Computed values

| crystal | symmetry | functional | remark | result |
|---|---|---|---|---|
| L12 ZrRh3 | Pm-3m | RPBE + Boltzmann transport with electron-phonon scattering | the same calculation in r2SCAN missed its lab check | phonon-limited electrical resistivity at 295 K 13.6 μΩ cm; electron mean free path at 295 K, ρλ/ρph 5.45 nm |
| tetragonal ScAu2 | I4/mmm, no. 139 | PBEsol + Boltzmann transport with electron-phonon scattering | the same calculation in r2SCAN missed its lab check | phonon-limited electrical resistivity along a at 295 K 9.00 μΩ cm; ρc(295 K), phonon-limited 10.7 μΩ cm; phonon-limited electrical resistivity at 295 K from the direction-averaged conductivity 9.52 μΩ cm; electron mean free path at 295 K, ρλ/ρph 16.7 nm |